crystal  system  method  remark  harmonic wavenumber of the lowest mode in the band [cm-1]  harmonic wavenumber of the highest mode in the band [cm-1]  ω_harm for an E-field along the surface normal [cm-1]  IR frequency in the harmonic approximation, with the E-field along the surface [cm-1]
α-cristobalite SiO2(101) with 4.9 single silanols per nm²  band of the skeletal bend at C bonded to three C and N (mixed with the C-C stretch of CH3 bonded to C; rock of CH3 bonded to C; the highest in wavenumber of 3 such; 5 modes per cell) at the reacting site after the step O-H* + Mo(NtBu)2(NMe2)2 → O-Mo(NtBu)2(NMe2)* + HNMe2, 1.6 nm² cell  r2SCAN+rVV10  such values missed their lab check in r2SCAN+rVV10; the product may have lower forms  1207  1241  1230  1210